{"compound": "Ni(CH3CH(CH3)NCHCHNC(CH3)CH3)(iPr-dad) adsorbed on Ni/Si-terminated NiSi(010) (axes b < a < c)", "system": "iPr-dad: 1,4-diisopropyl-1,4-diazabutadiene", "method": "rev-vdW-DF2", "remark": "some starts fell apart, so it may be short-lived", "nearest surface Si distance from adsorbate Ni [angstrom]": 2.28, "shortest nickel-nickel bond from adsorbate to surface [angstrom]": 2.57, "nearest surface Ni distance from adsorbate C [angstrom]": 2.14, "nearest surface Si distance from adsorbate C [angstrom]": 1.98, "nearest surface Si distance from adsorbate N [angstrom]": 1.82, "nearest surface Ni distance from adsorbate N [angstrom]": 2.01}